At the optB88-vdW//rev-vdW-DF2 level, the reaction MoH2Cp2(g) + 4 H2(g) → Mo(s) + 5 C2H4(g) (remark: this method missed its lab check, putting depositions too far uphill) shows an electronic reaction energy of -0.20 eV, a reaction free energy with each gas at 1 bar (200 °C) of -0.41 eV, a reaction free energy with each gas at 1 bar (300 °C) of -0.59 eV and a reaction free energy with each gas at 1 bar (400 °C) of -0.74 eV.